## TlMnY (P-62m, #189)
r2SCAN meta-GGA results
average volume per atom: 23.8 Å3/atom

## AlMnCo2 (Fm-3m, #225)
DFT (PBE) results
maximum local magnetic moment: 2.60 μ_B
magnetic polarization J: 1.01 T
absolute value of the spin polarization at E_F: 82 %
ferromagnetic stabilization energy relative to the lowest competing magnetic order: 84 meV per magnetic atom
lab value: saturation magnetisation 0.988 T (bulk)

## FeSc2Si2 (C2/m, #12)
r2SCAN meta-GGA results
bulk modulus: 110 GPa

## Co2BO4 (Imma, #74)
r²SCAN+U results
magnetic moment per atom: 1.00 μB/atom